| compound | system | method | remark | result |
|---|---|---|---|---|
| S at the (10-12)[1-210] symmetric tilt grain boundary in hcp Ru | replacing Ru, 1.46 solute atoms per nm² | r2SCAN meta-GGA | - | minimum S-Ru distance 2.40 Å; sulfur solute charge by Bader partitioning -0.61 e; additional expansion perpendicular to the boundary plane vs. the clean boundary -0.05 Å |
| S substituting for Ru at the Σ3 (112)[1-10] symmetric tilt grain boundary in CsCl-type RuAl | 4.59 solute atoms per nm² | r2SCAN meta-GGA | the solute changed the boundary's structure | minimum S-Ru distance 2.32 Å; minimum S-Al distance 2.36 Å; sulfur solute charge by Bader partitioning -1.26 e; additional expansion perpendicular to the boundary plane vs. the clean boundary 0.15 Å |